BaRh2In (space group P63/mmc), (10-10) surface, 12.0 Å film | HSE06 hybrid DFT | electron work function 2.90 eV
Sr4HfTiO8 (space group Cmmm) | HSE06 hybrid DFT | average distance from Hf to its 6 nearest neighbors 2.049 Å
B2BaNa2O6Sr (space group Cm, no. 8) | SevenNet-l3i5 (machine-learned potential) | compression modulus 66 GPa
RhNiP (space group P-62m), (10-10) surface, 15.3 Å film | r2SCAN meta-GGA | surface energy 1.65 J/m²
Sr6RhPt (space group P-31c) | HSE06 hybrid DFT | D(E) averaged from about 0.4 eV below to about 0.4 eV above E_F 0.523 states/eV per atom
InNaSeTe (space group Cc, no. 9), antimony substitutional on tellurium (Sb(Te)), 1 out of 8 | r2SCAN meta-GGA | M_tot per cell 0.999 μ_B | maximum site-projected spin moment 0.292 μ_B
ordered CdS0.8Se0.2(100) slab (space group I-4, no. 82), 9.3 Å thick | HISS+SOC | computed minimum direct band gap 2.405 eV
Mn4NbZr(10-10) slab (space group P-3m1, no. 164), 8.3 Å thick | PBEsol+DMFT | maximum long-time d-shell magnetic moment in the paramagnetic phase 3.693 μ_B | highest instantaneous on-site magnetic moment of the d electrons 3.812 μ_B